First-principles data

sodium yttrium orthosilicate [Pnma] / r2SCAN meta-GGA / elastic shear modulus 53.6 GPa / Young's modulus E 137 GPa / lateral contraction ratio ν 0.28 / volumetric mass density 3.70 g/cm³ / bulk modulus (K) 104 GPa / universal anisotropic index 0.02
La3Au2Ga4 [C2/m] / r2SCAN meta-GGA / elastic shear modulus 41.0 GPa / Young's modulus E 104 GPa / lateral contraction ratio ν 0.27 / volumetric mass density 8.55 g/cm³ / bulk modulus (K) 71.2 GPa / universal anisotropic index 0.42